Simulation summary

We ran DFT-r2SCAN on ScZrPtGa (Amm2) and found that its V_zz at the Pt nucleus is 28.1 ×10²¹ V/m² and its η of the EFG at Pt is 0.38.
We ran DFT-r2SCAN on ScMg2ZrCu2Au2 (P-4m2) and found that its V_zz at the Au nucleus is -3.75 ×10²¹ V/m², its η of the EFG at Au is 0.56, its absolute value of eQV_zz/h at the gold nucleus is 49.6 MHz and its maximum gold nuclear quadrupole resonance (NQR) frequency is 26.1 MHz.
When orthorhombic Mg-Au compound MgAu2 (Cmcm) is calculated with DFT-r2SCAN, the V_zz at the Au nucleus is -10.4 ×10²¹ V/m² and the η of the EFG at Au is 0.07.
When tetragonal Ta-Cr-Pt compound TaCrPt2 (P4/mmm) is calculated with DFT-r2SCAN, the V_zz at the Pt nucleus is -6.49 ×10²¹ V/m² and the η of the EFG at Pt is 0.14.
When monoclinic W-Pd-Pt compound WPd6Pt2 (C2/m) is calculated with DFT-r2SCAN, the V_zz at the Pt nucleus is -9.29 ×10²¹ V/m² and the η of the EFG at Pt is 0.31.
When tetragonal Ir-In-Al compound Ir2InAl (P4/mmm) is calculated with DFT-r2SCAN, the V_zz at the Ir nucleus is 10.6 ×10²¹ V/m², the η of the EFG at Ir is 0.00, the absolute value of eQV_zz/h at the iridium nucleus is 210 MHz and the maximum iridium nuclear quadrupole resonance (NQR) frequency is 105 MHz.
We ran DFT-r2SCAN on Cu2Au4Ga (I4/mmm) and found that its V_zz at the Au nucleus is 14.2 ×10²¹ V/m² and its η of the EFG at Au is 0.76.
When rhombohedral Sr-Au compound Sr3Au2 (R-3) is calculated with DFT-r2SCAN, the V_zz at the Au nucleus is -8.99 ×10²¹ V/m², the η of the EFG at Au is 0.92, the absolute value of eQV_zz/h at the gold nucleus is 119 MHz and the maximum gold nuclear quadrupole resonance (NQR) frequency is 67.2 MHz.
When tetragonal Co-Pt-Ga compound CoPt6Ga (P4/mmm) is calculated with DFT-r2SCAN, the V_zz at the Ga nucleus is 0.11 ×10²¹ V/m².
We ran DFT-r2SCAN on BaIrSn5 (P4/mmm) and found that its V_zz at the Ir nucleus is 3.01 ×10²¹ V/m², its η of the EFG at Ir is 0.00, its absolute value of eQV_zz/h at the iridium nucleus is 59.4 MHz and its maximum iridium nuclear quadrupole resonance (NQR) frequency is 29.7 MHz.
When rhombohedral Rh-Pd-Pt compound RhPdPt2 (R-3m) is calculated with DFT-r2SCAN, the V_zz at the Pd nucleus is -0.56 ×10²¹ V/m², the absolute value of eQV_zz/h at the palladium nucleus is 8.88 MHz and the maximum palladium nuclear quadrupole resonance (NQR) frequency is 2.66 MHz.
When tetragonal barium iridium gallium germanide (BaIr2GaGe) (I4mm) is calculated with DFT-r2SCAN, the V_zz at the Ir nucleus is 13.1 ×10²¹ V/m² and the η of the EFG at Ir is 0.10.
We ran DFT-r2SCAN on rhombohedral Rh-Ir-Sn compound RhIr2Sn4 (R-3m) and found that its V_zz at the Ir nucleus is -22.9 ×10²¹ V/m², its η of the EFG at Ir is 0.00, its absolute value of eQV_zz/h at the iridium nucleus is 451 MHz and its maximum iridium nuclear quadrupole resonance (NQR) frequency is 226 MHz.
We ran DFT-r2SCAN on orthorhombic Mg-Ir-In compound MgIrIn (Pmmm) and found that its V_zz at the Ir nucleus is -18.2 ×10²¹ V/m² and its η of the EFG at Ir is 0.75.
When La2AuZn5 (Cmcm) is calculated with DFT-r2SCAN, the V_zz at the Au nucleus is 36.4 ×10²¹ V/m², the η of the EFG at Au is 0.42, the absolute value of eQV_zz/h at the gold nucleus is 481 MHz and the maximum gold nuclear quadrupole resonance (NQR) frequency is 247 MHz.
We ran r²SCAN+rVV10 on rhombohedral Pt-Ag-Bi compound PtAgBi6 (R-3) and found that its V_zz at the Pt nucleus is 1.78 ×10²¹ V/m² and its η of the EFG at Pt is 0.00.
We ran DFT-r2SCAN on tetragonal Ca-Ir-Au-Ga compound Ca2Ir3AuGa4 (P-4m2) and found that its V_zz at the Au nucleus is 25.4 ×10²¹ V/m² and its η of the EFG at Au is 0.00.
When monoclinic Sr2HgO2I2 (C2/m) is calculated with r²SCAN+rVV10, the V_zz at the Hg nucleus is -64.9 ×10²¹ V/m² and the η of the EFG at Hg is 0.15.
When tetragonal Mo-Pt compound Mo5Pt4 (I4/mmm) is calculated with DFT-r2SCAN, the V_zz at the Pt nucleus is 1.87 ×10²¹ V/m² and the η of the EFG at Pt is 0.27.
We ran DFT-r2SCAN on tetragonal hafnium gold antimonide (Hf2AuSb3) (P-4m2) and found that its V_zz at the Hf nucleus is -1.31 ×10²¹ V/m², its η of the EFG at Hf is 0.70, its absolute value of eQV_zz/h at the hafnium nucleus is 107 MHz, its maximum hafnium nuclear quadrupole resonance (NQR) frequency is 21.7 MHz, its V_zz at the Au nucleus is 17.0 ×10²¹ V/m² and its η of the EFG at Au is 0.00.
We ran DFT-r2SCAN on tetragonal Hf-Ru-Ir compound Hf4RuIr3 (I4/mmm) and found that its V_zz at the Hf nucleus is 9.50 ×10²¹ V/m², its η of the EFG at Hf is 0.85 and its V_zz at the Ru nucleus is 0.74 ×10²¹ V/m².
We ran DFT-r2SCAN on monoclinic La-Pt-Ga compound La2PtGa2 (C2/m) and found that its V_zz at the Pt nucleus is 43.1 ×10²¹ V/m² and its η of the EFG at Pt is 0.05.
We ran DFT-r2SCAN on tetragonal Ca-Y-Ga compound CaY2Ga2 (P4/mbm) and found that its V_zz at the Ca nucleus is 3.47 ×10²¹ V/m², its η of the EFG at Ca is 0.00, its absolute value of eQV_zz/h at the calcium nucleus is 3.42 MHz, its maximum calcium nuclear quadrupole resonance (NQR) frequency is 0.733 MHz and its η of the EFG at Y is 0.23.
We ran DFT-r2SCAN on monoclinic Sr-Zn-Ga compound Sr8ZnGa2 (C2/m) and found that its V_zz at the Zn nucleus is 1.72 ×10²¹ V/m², its absolute value of eQV_zz/h at the zinc nucleus is 5.06 MHz and its maximum zinc nuclear quadrupole resonance (NQR) frequency is 1.35 MHz.
When tetragonal Mg-Ti-Ir-Zn compound MgTiIr4Zn2 (P4/mmm) is calculated with DFT-r2SCAN, the V_zz at the Ir nucleus is -2.44 ×10²¹ V/m², the η of the EFG at Ir is 0.32, the absolute value of eQV_zz/h at the iridium nucleus is 48.1 MHz and the maximum iridium nuclear quadrupole resonance (NQR) frequency is 24.5 MHz.
We ran r²SCAN+rVV10 on NiAu2Sb6 (P-31m) and found that its V_zz at the Au nucleus is -3.90 ×10²¹ V/m² and its η of the EFG at Au is 0.00.
We ran DFT-r2SCAN on orthorhombic La-Au-Ga compound La2AuGa3 (Fmmm) and found that its V_zz at the Au nucleus is 50.6 ×10²¹ V/m², its η of the EFG at Au is 0.02, its absolute value of eQV_zz/h at the gold nucleus is 670 MHz and its maximum gold nuclear quadrupole resonance (NQR) frequency is 335 MHz.
We ran DFT-r2SCAN on orthorhombic Ti-Co-Ni-Pt compound TiCoNiPt (Pmmm) and found that its V_zz at the Pt nucleus is 7.47 ×10²¹ V/m² and its η of the EFG at Pt is 0.98.
When CrNi3Pd4 (C2/m) is calculated with DFT-r2SCAN, the V_zz at the Cr nucleus is -1.13 ×10²¹ V/m², the η of the EFG at Cr is 0.01, the absolute value of eQV_zz/h at the chromium nucleus is 4.11 MHz and the maximum chromium nuclear quadrupole resonance (NQR) frequency is 2.06 MHz.
When orthorhombic Pd-Au-Bi compound Pd2AuBi2 (Immm) is calculated with DFT-r2SCAN, the V_zz at the Au nucleus is 15.0 ×10²¹ V/m² and the η of the EFG at Au is 0.09.
We ran DFT-r2SCAN on RhPd2Pt6 (C2/m) and found that its V_zz at the Pd nucleus is -0.55 ×10²¹ V/m², its η of the EFG at Pd is 0.45, its absolute value of eQV_zz/h at the palladium nucleus is 8.81 MHz and its maximum palladium nuclear quadrupole resonance (NQR) frequency is 2.55 MHz.
When Ta2RhAu (I4/mmm) is calculated with DFT-r2SCAN, the V_zz at the Au nucleus is -14.0 ×10²¹ V/m², the η of the EFG at Au is 0.00, the absolute value of eQV_zz/h at the gold nucleus is 185 MHz and the maximum gold nuclear quadrupole resonance (NQR) frequency is 92.4 MHz.